[Ba(C6H5O2)(H2O)8]+ in water, capped square antiprismatic, singlet, ligand bound by 1 phenolic O, protonated at phenolic O; ligand, in any protonation state: catecholate
functional: B3LYP-D4/C-PCM with 12 explicit outer waters
mean interatomic distance from Ba to the ligand's phenolic O: 2.790 angstrom
average Ba–OH₂ bond length: 2.905 angstrom
number of hydrogen bonds accepted from the solute by outer-shell water molecules: 13
nHB accepted from outer-shell waters: 7